Q: What does r²SCAN on HSE06 geometries give for the complex formed by a sulfur-for-nitrogen substitution and a beryllium-for-aluminum substitution (S_N–Be_Al) in wurtzite AlN (space group P63mc, no. 186) (charge +1, spin 1/2, about Cs symmetry, nucleus: Al with 4 N at 1.87 to 1.90 Å, 1.9 Å from the atom with the most spin, mean of 2 alike) (remark: the isotropic part lacks core polarization)?
A: The isotropic ²⁷Al HFCC is -26.8 MHz and the ²⁷Al dipolar hyperfine coupling b (A∥ = a_iso + 2b) is 0.93 MHz.

Q: What does DD-PBE0 on HSE06 geometries give for a sodium-for-aluminum substitution (Na_Al) in sapphire (Al2O3) (charge +1, spin 3/2, about C3 symmetry, nucleus: Al with 6 O at 1.83 to 2.00 Å, 1.86 Å from the atom with the most spin, mean of 3 alike) (remark: the ground state is unsure; the isotropic part lacks core polarization)?
A: The isotropic ²⁷Al HFCC is -5.71 MHz and the ²⁷Al dipolar hyperfine coupling b (A∥ = a_iso + 2b) is 0.33 MHz.